Computed values

Ru8Cu2NiCo3Pt2 in I4mm, no. 107 by SevenNet-l3i5 (machine-learned potential) → heat of formation 0.18 eV per atom
Ni2Cu4Sc2Ge in C2/m, no. 12 by LDA (remark: doubtful: it includes the strain energy of another functional's geometry) → heat of formation -0.32 eV per atom
AlGaIn2O6 in R-3, no. 148 by MS0 → heat of formation -2.07 eV per atom
CoPTe in P21/c by HSE06 (remark: doubtful: it includes the strain energy of another functional's geometry) → heat of formation -0.30 eV per atom
Sr2P2O7 (strontium diphosphate) in C2/m, no. 12 by r2SCAN → heat of formation -2.96 eV per atom
IrMg2Si2 in P4/mbm, no. 127 by r2SCAN+SOC → heat of formation -0.50 eV per atom
CuAg4Li in Amm2, no. 38 by PBEsol → heat of formation -0.01 eV per atom
Al2LaSr2Ge4 in C2/m, no. 12 by r2SCAN → heat of formation -0.60 eV per atom
Cu4Si2Se5S in Cm, no. 8 by MS2 (remark: doubtful: it includes the strain energy of another functional's geometry) → heat of formation -0.23 eV per atom
BaSrMgGa2As4 in Cm by r2SCAN → heat of formation -0.86 eV per atom
Cu2NiCo in R3m, no. 160 by PET-OMat-S (machine-learned potential) → heat of formation 0.04 eV per atom
ThNa2P2 in P-3m1, no. 164 by HSE06 → heat of formation -0.99 eV per atom
HgCd2PbSe4 in I-42m, no. 121 by SOGGA → heat of formation -0.33 eV per atom
InMgBa4 in P4/mmm, no. 123 by r2SCAN → heat of formation -0.23 eV per atom
Al3CuPt4 in Fmmm, no. 69 by LDA (remark: doubtful: it includes the strain energy of another functional's geometry) → heat of formation -0.88 eV per atom
BeK2Rb2As2 in R-3m, no. 166 by mBEEF (remark: doubtful: it includes the strain energy of another functional's geometry) → heat of formation -0.52 eV per atom
Ir4LaB4 in P42/n, no. 86 by HSE06 (remark: doubtful: it includes the strain energy of another functional's geometry) → heat of formation -0.69 eV per atom
AgCdAu6Mn in Cm, no. 8 by LDA (remark: doubtful: it includes the strain energy of another functional's geometry) → heat of formation -0.04 eV per atom
CuSrAs in P-6m2, no. 187 by PBEsol → heat of formation -0.79 eV per atom
Au2GeO3 in Cc, no. 9 by r2SCAN (remark: doubtful: two programs disagree under PBEsol) → heat of formation -0.71 eV per atom
In2Bi2Sb2Te9 in Cm, no. 8, two-dimensional (2D) nanosheet, 1 layer by r2SCAN (remark: doubtful: it includes the strain energy of another functional's geometry) → heat of formation -0.24 eV per atom
Ni3ZrHf2Mg3 in Amm2, no. 38 by AM05 (remark: doubtful: it includes the strain energy of another functional's geometry) → heat of formation -0.14 eV per atom
W3PN2 in P-62c, no. 190 by vdW-DF2 (remark: doubtful: it includes the strain energy of another functional's geometry) → heat of formation 0.10 eV per atom
NiCu3Pd4Mn in Fmm2, no. 42 by MACE-MPA-0 (machine-learned potential) → heat of formation -0.12 eV per atom